## Mn3IrRhS8 (Cm), under an applied pressure of 4 GPa
HSEsol results
net moment: 0.8 μB/atom

## Ti4SeTe7 (Pm)
r2SCAN meta-GGA results
remark: doubtful: it includes the strain energy of another functional's geometry
energy of formation: -0.8 eV/atom

## Na3TaO4 (I-42m)
r2SCAN meta-GGA results
energy of formation: -2.5 eV/atom

## Zr4RuPd (P4/mmm)
PET-OMat-S (machine-learned potential) results
bulk modulus: 124 GPa

## MnNi5Ga6 (Immm), biaxially strained by -2% in the (001) plane
GGA-PBEsol results
remark: not the ground state
longest distance from Ga to its first shell of neighbours: 2.971 Å
strain normal to the (001) plane: 1.859 %

## La2ScAlSe6 (Fm-3m)
r2SCAN meta-GGA results
energy of formation: -1.6 eV/atom

## SrTa2Sb2O11 (Cm)
r2SCAN meta-GGA results
remark: doubtful
hole mass (harmonic mean over directions): 7.622 m_e

## C6H4S4 (P2_1/c), under an applied pressure of 6 GPa
PBEsol+D3(BJ) results
hole mass (harmonic mean over directions): 1.378 m_e